DFT results

* overall ALD reaction Ru(PF₃)₅(g) + 15 HCHO(g) → Ru(s) + 15 CO(g) + 5 PH₃(g) + 15 HF(g): optB88-vdW//rev-vdW-DF2 (remark: this method missed its lab check, putting depositions too far uphill) ΔE_elec of reaction 15.54 eV, Gibbs free energy of reaction at 200 °C and 1 bar partial pressure of each gas 0.61 eV, Gibbs free energy of reaction at 300 °C and 1 bar partial pressure of each gas -2.17 eV, Gibbs free energy of reaction at 400 °C and 1 bar partial pressure of each gas -4.94 eV
* reaction 2 CoCp(CO)2(g) + 5 Al(CH3)3(g) + 15/2 H2(g) → Co2Al5(s) + 2 CH3CHCH2(g) + 2 C2H4(g) + 4 CO(g) + 10 CH3(g) + 5 CH4(g): optB88-vdW//rev-vdW-DF2 (remark: this method missed its lab check, putting depositions too far uphill) ΔE_elec of reaction 13.32 eV, Gibbs free energy of reaction at 200 °C and 1 bar partial pressure of each gas 7.92 eV, Gibbs free energy of reaction at 300 °C and 1 bar partial pressure of each gas 6.76 eV, Gibbs free energy of reaction at 400 °C and 1 bar partial pressure of each gas 5.65 eV
* the reaction Mo(PF3)6(g) + 3 O2(g) → Mo(s) + 6 POF3(g): rev-vdW-DF2 (remark: this method missed its lab check, putting depositions too far uphill) ΔE_elec of reaction -13.56 eV, Gibbs free energy of reaction at 200 °C and 1 bar partial pressure of each gas -14.87 eV, Gibbs free energy of reaction at 300 °C and 1 bar partial pressure of each gas -15.13 eV, Gibbs free energy of reaction at 400 °C and 1 bar partial pressure of each gas -15.38 eV
* reaction Co(Me-amd)2(g) + Si2H6(g) → CoSi2(s) + 2 CH3NC(CH3)NCH2(g) + 4 H2(g), Me-amd: N,N'-dimethylacetamidinate: optB88-vdW//rev-vdW-DF2 (remark: this method missed its lab check, putting depositions too far uphill) ΔE_elec of reaction 0.09 eV, Gibbs free energy of reaction at 200 °C and 1 bar partial pressure of each gas -2.45 eV, Gibbs free energy of reaction at 300 °C and 1 bar partial pressure of each gas -2.88 eV, Gibbs free energy of reaction at 400 °C and 1 bar partial pressure of each gas -3.33 eV
* the reaction Ru(C6H6)(chd)(g) + 16 Al(CH3)2Cl(g) → RuAl2(s) + 6 AlH(CH3)2(g) + 8 Al(CH3)Cl2(g) + 2 C6H6(g) + C2H2(g) + 10 CH3(g), chd: 1,3-cyclohexadiene: r2SCAN+rVV10//rev-vdW-DF2 (remark: this method missed its lab check, putting depositions too far uphill) ΔE_elec of reaction 20.98 eV, Gibbs free energy of reaction at 200 °C and 1 bar partial pressure of each gas 13.06 eV, Gibbs free energy of reaction at 300 °C and 1 bar partial pressure of each gas 11.76 eV, Gibbs free energy of reaction at 400 °C and 1 bar partial pressure of each gas 10.45 eV
* reaction Rh(Me-amd)(CO)2(g) → Rh(s) + CH3NC(CH3)NCH2(g) + 2 CO(g) + 1/2 H2(g), Me-amd: N,N'-dimethylacetamidinate: RPBE//rev-vdW-DF2 (remark: this method missed its lab check, putting depositions too far uphill) ΔE_elec of reaction 2.40 eV, Gibbs free energy of reaction at 200 °C and 1 bar partial pressure of each gas 0.48 eV, Gibbs free energy of reaction at 300 °C and 1 bar partial pressure of each gas 0.14 eV, Gibbs free energy of reaction at 400 °C and 1 bar partial pressure of each gas -0.20 eV
* reaction Co(acac)3(g) + 1/3 Si3H8(g) → CoSi(s) + 9/4 CH3CHCHC(CH3)O(g) + 15/4 CO(g) + 17/6 H2(g), acac: acetylacetonate: RPBE//rev-vdW-DF2 (remark: this method missed its lab check, putting depositions too far uphill) ΔE_elec of reaction 3.29 eV, Gibbs free energy of reaction at 200 °C and 1 bar partial pressure of each gas -2.99 eV, Gibbs free energy of reaction at 300 °C and 1 bar partial pressure of each gas -4.13 eV, Gibbs free energy of reaction at 400 °C and 1 bar partial pressure of each gas -5.27 eV
* overall reaction Mo(C₆H₆)₂(g) + 4 SiH₃Cl(g) = MoSi₂(s) + 2 C₆H₆(g) + 2 SiCl₂(g) + 6 H₂(g): rev-vdW-DF2 (remark: this method missed its lab check, putting depositions too far uphill) ΔE_elec of reaction -0.68 eV, Gibbs free energy of reaction at 200 °C and 1 bar partial pressure of each gas -3.85 eV, Gibbs free energy of reaction at 300 °C and 1 bar partial pressure of each gas -4.45 eV, Gibbs free energy of reaction at 400 °C and 1 bar partial pressure of each gas -5.05 eV
* reaction TiF₄(g) + 2 Si₂H₆(g) → TiSi₂(s) + 2 SiF₂(g) + 6 H₂(g): rev-vdW-DF2 (remark: this method missed its lab check, putting depositions too far uphill) ΔE_elec of reaction 1.21 eV, Gibbs free energy of reaction at 200 °C and 1 bar partial pressure of each gas -1.75 eV, Gibbs free energy of reaction at 300 °C and 1 bar partial pressure of each gas -2.30 eV, Gibbs free energy of reaction at 400 °C and 1 bar partial pressure of each gas -2.86 eV
* reaction Ta((CH3)3CN)(N(CH3)2)3(g) + Si2H6(g) → TaSi2(s) + CH3C(CH2)CH3(g) + 2 CH3NCH2(g) + 2 HCN(g) + 13/2 H2(g): r2SCAN+rVV10//rev-vdW-DF2 (remark: this method missed its lab check, putting depositions too far uphill) ΔE_elec of reaction 7.05 eV, Gibbs free energy of reaction at 200 °C and 1 bar partial pressure of each gas -0.21 eV, Gibbs free energy of reaction at 300 °C and 1 bar partial pressure of each gas -1.47 eV, Gibbs free energy of reaction at 400 °C and 1 bar partial pressure of each gas -2.74 eV
* reaction Ir(cod)Cp(g) + 1/2 chd(g) → Ir(s) + cod(g) + 1/2 C6H6(g) + CpH(g), chd: 1,3-cyclohexadiene, cod: 1,5-cyclooctadiene: RPBE//rev-vdW-DF2 (remark: this method missed its lab check, putting depositions too far uphill) ΔE_elec of reaction -0.52 eV, Gibbs free energy of reaction at 200 °C and 1 bar partial pressure of each gas -1.46 eV, Gibbs free energy of reaction at 300 °C and 1 bar partial pressure of each gas -1.65 eV, Gibbs free energy of reaction at 400 °C and 1 bar partial pressure of each gas -1.84 eV
* reaction Ni(CH2CHCH2)Cp(g) + 4 SiH3Cl(g) → NiSi2(s) + CpH(g) + CH3CHCH2(g) + 2 SiCl2(g) + 5 H2(g): rev-vdW-DF2 (remark: this method missed its lab check, putting depositions too far uphill) ΔE_elec of reaction 0.21 eV, Gibbs free energy of reaction at 200 °C and 1 bar partial pressure of each gas -2.27 eV, Gibbs free energy of reaction at 300 °C and 1 bar partial pressure of each gas -2.75 eV, Gibbs free energy of reaction at 400 °C and 1 bar partial pressure of each gas -3.24 eV